DFT results

tetragonal SrRuPF (#129); HSE06; calculated E_g: 0.00 eV
Cu3Au-type Pt3In, iron-on-platinum substitution, 1 in 24; r2SCAN; lattice parameter a: 4.013 Å; average distance from the dopant site to its 12 nearest neighbors: 2.805 Å; per-atom volume change ΔV/V_0: -0.141 %
orthorhombic ZrMnGe (#62); SCAN+rVV10; net spin moment: 0.97 μB/atom
KTlCl2 (R-3m), neutral Cl interstitial, 28-atom cell; MS-PBEl; calculated max. energy gap near E_F: 3.985 eV; calculated E_LUMO − E_HOMO: 0.000 eV
TiRuAl2 (F-43m), Sc substituting for Ti, 1 in 16; r2SCAN; substitutional energy: 0.54 eV
rhombohedral ordered AlAs0.4Sb0.6 (#160); r²SCAN+SOC; directionally averaged hole effective mass (harmonic mean): 0.224 m₀
trigonal PdAu2Cu4Sn5 (#156), nickel-on-copper substitution (site 1 of 4), 1 in 12; SOGGA; D(E) averaged from about 0.4 eV below to about 0.4 eV above E_F: 0.420 states/eV per atom
orthorhombic FeCoSi (#62), gallium-on-silicon substitution, 12.5% Ga; SCAN+rVV10; D(E) averaged from about 0.4 eV below to about 0.4 eV above E_F: 0.645 states/eV per atom; spin polarization P close to the Fermi level: -43.14 %; M_tot per cell: 24.31 Bohr magnetons; maximum spin magnetic moment on a single atom: 2.565 Bohr magnetons
tetragonal Y3Zn2Ga(110) (#123), 7.5 Å film; PBEsol; work function: 3.67 eV
tetragonal LiFeCl4 (#82); LDA; formation energy: -1.31 eV atom⁻¹
BaPtGe3 (I4mm); r2SCAN; D(E) averaged from about 0.4 eV below to about 0.4 eV above E_F: 0.326 states/eV per atom
Pb3SnS2Se2 (P4/mmm), (110) surface, 8.9 Å film; HSE06; E_vac − E_VBM: 4.47 eV